DFT results

Ga4SnSb2Te (I-42m) by G0W0 from HSE06 with spin-orbit coupling → signed inversion gap at the G0W0 level (negative when bands are inverted) 0.69 eV, G₀W₀ margin of the topological class 0.69 eV
Cs2PtI2Cl4 (I4/mmm) by G0W0 from HSE06 with spin-orbit coupling → signed inversion gap at the G0W0 level (negative when bands are inverted) 1.02 eV, G₀W₀ margin of the topological class 1.02 eV
GeSb4Se4 (P-3m1) by G0W0 from HSE06 with spin-orbit coupling → signed inversion gap at the G0W0 level (negative when bands are inverted) -0.67 eV, G₀W₀ margin of the topological class 0.66 eV
arsenolamprite (arsenic) by G0W0 from HSE06 with spin-orbit coupling → signed inversion gap at the G0W0 level (negative when bands are inverted) 0.47 eV, G₀W₀ margin of the topological class 0.47 eV, lasting inversion energy from one-shot GW 0.47 eV